crystal & symmetry & system & theory & result & experiment \\
\hline
ZrAg$_5$Sb & P4/mmm, No. 123 & - & r²SCAN+SOC & computed E$_g$ 0.00 eV & - \\
CdFeSn & P4/nmm & - & rVV10 & magnetic moment 0.00 μB/atom & - \\
Ca2Ge2Te3Se & Pm & - & DFT (r2SCAN) & avg. distance from Te to its 6 NNs 3.088 angstrom; avg. distance from Se to its 6 NNs 2.993 angstrom & - \\
AgYAl & P6$_3$/mmc, No. 194 & - & LAK & density of states within about 0.2 eV of the Fermi energy 0.497 states/eV per atom & - \\
ferroelectric lithium niobate & - & (0001) biaxial strain, ε$_∥$ = +2%, ε$_⊥$ = 0 & LC-ωPBE & computed E$_g$^dir 10.51 eV & unstrained LiNbO3 (R3c): smallest direct gap = 3.8 eV (single crystal, optical absorption) \\
RuAu & P4/nmm & on the lattice of NiAu & OFR2 & density of states within about 0.2 eV of the Fermi energy 0.906 states/eV per atom; average band velocity magnitude at E$_F$ 3.733 10⁵ m/s & - \\
4H-tin disulfide & - & at 2 GPa & PET-OMAD-S+D3(BJ) (machine-learned potential) & volume per atom 20.2 Å³/atom & - \\
AgInSnTe4 & I-4 & - & TASK & computed E$_g$ 1.35 eV & - \\
Ti$_6$ZnSi & Pm$\bar{3}$, No. 200 & - & DFT (PBEsol) & wavenumber of the lowest-lying optical phonon at the Brillouin zone centre (negative if imaginary) 162.1 1/cm; e-ph coupling constant 0.644; electron mean free path λ (300 K) 1.919 nm & - \\
Zr$_2$Cu$_2$GeSiP$_2$ & P$\bar{4}$m2, No. 115 & - & DFT (r2SCAN) & bulk resistivity at room temperature 16.2 micro-ohm cm & - \\
NbPt$_2$ & I4/mmm, No. 139 & - & optB86b-vdW & density of states within about 0.2 eV of the Fermi energy 0.486 states/eV per atom; average band velocity magnitude at E$_F$ 4.637 10⁵ m/s & - \\
FeRh$_3$Al$_2$ & P4/mmm, No. 123 & under uniaxial strain of +3% in the [100] direction, other dimensions fixed & DFT (PBEsol) & wavenumber of the lowest-lying optical phonon at the Brillouin zone centre (negative if imaginary) 110.7 1/cm & - \\